First-principles data

According to HSE06 on r2SCAN geometries, an O atom (bonded to 2 In and 1 Ga; 3.53 Å from the defect) at interstitial H (charge +1; as a hydroxyl; nearest metals In at 2.6 Å, Zn at 2.7 Å, In at 2.8 Å, Ga at 3.0 Å and In at 3.1 Å) in InGaZnO4 in a low-density amorphous state at 5.53 g/cm³ (remark: such values missed their lab check; a learned potential made the glass) has a ¹⁷O C_Q of 5.90 MHz.